Computed values

rev-vdW-DF2 run on CH2CH(CH2)O adsorbed on the Mo (321) facet finished: shortest adsorbate-to-substrate C–Mo bond distance = 2.27 Å, shortest adsorbate-to-substrate O–Mo bond distance = 2.08 Å, maximum C-H bond length within the adsorbate = 1.12 Å, longest carbon-carbon bond length in the adsorbate = 1.56 Å, C–O bond length in the adsorbate = 1.49 Å